According to r2SCAN, Ti4Co5In (P4/mmm, No. 123) has a spontaneous magnetization of 0.36 T and a spin polarization ratio at the Fermi level of 58 %.

At the r2SCAN level, Sr6AgSi2 (Immm, No. 71) shows a spontaneous magnetization of 0.010 T and a spin polarization ratio at the Fermi level of 42 %.

At the r²SCAN+rVV10 level, Cs2LiEuI6 (Fm-3m, No. 225) shows a spontaneous magnetization of 0.16 T and a spin polarization ratio at the Fermi level of 76 %.

At the r2SCAN level, Pd7Pt4Ag (P-3m1, No. 164) shows a spontaneous magnetization of 0.21 T and a spin polarization ratio at the Fermi level of -31 %.

According to r²SCAN+U, CaMgNiF6 (P-31c, No. 163) has a spontaneous magnetization of 0.21 T.

At the r2SCAN level, Nb2Fe3Co (R-3m) shows a spontaneous magnetization of 1.34 T and a spin polarization ratio at the Fermi level of 19 %.

According to r²SCAN+U, KSrPuCl6 (P-31c, No. 163) has a spontaneous magnetization of 0.19 T.

At the r²SCAN+U+rVV10 level, K2NiBr6 (Fm-3m, No. 225) shows a spontaneous magnetization of 0.002 T and a spin polarization ratio at the Fermi level of 57 %.

According to r2SCAN, Na2Cl3F6 (C2/c, No. 15) has a spontaneous magnetization of 0.060 T.

According to r2SCAN, TiRu5Ga4 (P4/mmm, No. 123) has a spontaneous magnetization of 0.042 T and a spin polarization ratio at the Fermi level of -7 %.

According to r²SCAN+U, Cu3Co4O12 (Im-3, No. 204) has a spontaneous magnetization of 0.20 T and a spin polarization ratio at the Fermi level of -100 %.

According to r2SCAN, CaRu3B2 (P6/mmm, No. 191) has a spontaneous magnetization of 0.25 T and a spin polarization ratio at the Fermi level of -49 %.

At the r2SCAN level, Nb12VSn3 (Pmmm, No. 47) shows a spontaneous magnetization of 0.007 T and a spin polarization ratio at the Fermi level of -4 %.

According to r²SCAN+U, FrNp2F8 (C2/m) has a spontaneous magnetization of 0.44 T and a spin polarization ratio at the Fermi level of 100 %.

According to r²SCAN+rVV10, Rb2Pu2HfSe6 (C2/m) has a spontaneous magnetization of 0.33 T.

According to r²SCAN+rVV10, ReH6Cl12 (P-1) has a spontaneous magnetization of 0.029 T.

According to r2SCAN, CoIr2Te6 (C2/m, No. 12) has a spontaneous magnetization of 0.032 T and a spin polarization ratio at the Fermi level of 13 %.

According to r²SCAN+U, Mn2Fe(PO4)3 (C2/c) has a spontaneous magnetization of 0.16 T.

At the r2SCAN level, VPt6Sb (P4/mmm) shows a spontaneous magnetization of 0.19 T and a spin polarization ratio at the Fermi level of 35 %.

According to r²SCAN+rVV10, GdScSb (P4/nmm, No. 129) has a spontaneous magnetization of 0.070 T and a spin polarization ratio at the Fermi level of 42 %.

According to r2SCAN, Ba2Co12Si7 (P-6, No. 174) has a spontaneous magnetization of 0.32 T and a spin polarization ratio at the Fermi level of 10 %.

According to r2SCAN, MnPdAuAl (F-43m) has a spontaneous magnetization of 0.82 T and a spin polarization ratio at the Fermi level of -19 %.

At the r2SCAN level, Sr4CaMn2O6S2 (P-4m2, No. 115) shows a spontaneous magnetization of 0.37 T and a spin polarization ratio at the Fermi level of 100 %.

At the r2SCAN level, Ba9Al4 (I4/m, No. 87) shows a spontaneous magnetization of 0.007 T and a spin polarization ratio at the Fermi level of -18 %.

According to r²SCAN+rVV10, UBr2F2 (C2/m, No. 12) has a spontaneous magnetization of 0.18 T.

At the r2SCAN level, Gd2CCl (R-3m, No. 166) shows a spontaneous magnetization of 2.10 T and a spin polarization ratio at the Fermi level of -15 %.

According to r²SCAN+rVV10, Cs2NaGdCl6 double perovskite has a spontaneous magnetization of 0.27 T.

According to r2SCAN, Yb2CrH6 (Fm-3m, No. 225) has a spontaneous magnetization of 0.27 T and a spin polarization ratio at the Fermi level of -100 %.

According to r2SCAN, Ni6RhZn2 (C2/m, No. 12) has a spontaneous magnetization of 0.41 T and a spin polarization ratio at the Fermi level of -49 %.

According to r2SCAN, VCr3Ir12 (P4/mmm, No. 123) has a spontaneous magnetization of 0.23 T and a spin polarization ratio at the Fermi level of 44 %.

According to r2SCAN, MgCrAu14 (P4/mmm, No. 123) has a spontaneous magnetization of 0.18 T and a spin polarization ratio at the Fermi level of -1 %.

According to r2SCAN, HfMnAu4 (P4/mmm, No. 123) has a spontaneous magnetization of 0.46 T and a spin polarization ratio at the Fermi level of 26 %.